DFT results

HSE06 predicts that O vacancy with added S near the amorphous SiO$_{2}$/amorphous InGaZnO$_{4}$ interface (5.6 Å from interface 1 on the amorphous SiO$_{2}$ side) (remark: one site in one model; this method missed its lab check) has an isotropic hyperfine coupling constant A$_{iso}$ of the 33S nucleus with the most spin density, charge state +1 of 9.3 MHz.